| compound | symmetry | case | theory | remark | result |
|---|---|---|---|---|---|
| RbGdS2 | R-3m, #166 | temp. 300 K | r2SCAN+rVV10 | - | third- to second-order force ratio F3/F2 in percent at classical thermal displacements 20; four-phonon share of heat-carrying phonon scattering in per cent 10; coherence contribution to lattice thermal conductivity in percent 2 |
| Ag4HgGe2S7 | Cc | - | r²SCAN | - | phonon contribution to the Helmholtz free energy (T = 50 K) 31 meV per atom; phonon contribution to the Helmholtz free energy (T = 100 K) 24 meV per atom; phonon contribution to the Helmholtz free energy (T = 200 K) -1 meV per atom; phonon contribution to the Helmholtz free energy (T = 298 K) -36 meV per atom; phonon contribution to the Helmholtz free energy (T = 600 K) -186 meV per atom; phonon contribution to the Helmholtz free energy (T = 1000 K) -444 meV per atom |
| PdPtF6 | P21/c, #14 | - | r²SCAN | - | F rms displacement from equilibrium along a, ⟨u_a²⟩^(1/2), at 298 K 0.122 Å; rms displacement u_rms of F along [010] at T = 298 K 0.129 Å; rms vibrational amplitude of fluorine in the c direction at 298 K 0.126 Å |
| NiPtF6 | R-3, #148 | temp. 300 K | r2SCAN+U | - | lattice component of thermal conductivity (κl) 11 W/m-K; lattice thermal conductivity κ_pure of isotopically pure material 11 W/m-K; phonon thermal conductivity for a grain size of 100 nm 7.6 W/m-K; lattice thermal diffusivity 4.0 mm²/s; ρc_v 2.80 MJ/(m³ K); mode-heat-capacity-weighted average anharmonic linewidth as a percentage of frequency 2.2 |
| Ba3Sb2O6 | P-1, #2 | - | r²SCAN | - | ω_max 703 cm-1; highest zone-center longitudinal optical phonon frequency 699 cm-1; ⟨ωph⟩ 244 cm-1; Debye temperature from the mean phonon frequency 469 K; largest phonon DOS gap 169 cm-1; zero-point energy (ZPE) 45.5 meV per atom |
| ZnPdF6 | R-3 | - | r²SCAN | - | static dielectric constant 6.3 |
| Ag2RuF6 | P42/mnm, #136 | - | r²SCAN | has imaginary modes | min. phonon freq. (imag. as negative) -40 cm-1; ω_max 610 cm-1; highest zone-center longitudinal optical phonon frequency 609 cm-1 |
| uklonskovite (NaMg(SO4)F·2H2O) | - | - | r²SCAN | - | mean vibrational wavenumber of the Na sublattice 166 cm-1; mean vibrational wavenumber of the Mg sublattice 337 cm-1; mean vibrational wavenumber of the H sublattice 1712 cm-1; mean vibrational wavenumber of the S sublattice 682 cm-1; mean vibrational wavenumber of the O sublattice 478 cm-1; mean vibrational wavenumber of the F sublattice 294 cm-1 |
| Zr3SnO8 | P-43m, #215 | hole-type charge carriers | HSE06 + spin-orbit coupling | - | thermoelectric power at 300 K and a carrier density of 1e+18 cm⁻³ 831 uV/K; thermoelectric power at 300 K and a carrier density of 1e+19 cm⁻³ 632 uV/K; thermoelectric power at 300 K and a carrier density of 1e+20 cm⁻³ 434 uV/K; thermoelectric power at 300 K and a carrier density of 1e+21 cm⁻³ 240 uV/K |
| 27R-SiC | R3m, #160 | temp. 300 K | r²SCAN | - | κL along a in a single 100 nm grain 98 W/m-K; intragrain lattice thermal conductivity along b for a grain size of 100 nm 98 W/m-K; c-axis κph within one 100 nm crystallite 66 W/m-K |
| Ir2Se3 | R-3c, #167 | - | HSE | - | high-frequency dielectric constant 15.7; refraction index 3.97; birefringence 0.066; electronic zero-frequency reflectivity R(0) 0.357; optical polarizability 18.9 Å³ per formula unit |
| NiGa2Se4 | P-3m1, #164 | - | r2SCAN+rVV10 and PBEsol+U | - | static dielectric constant 11.1 |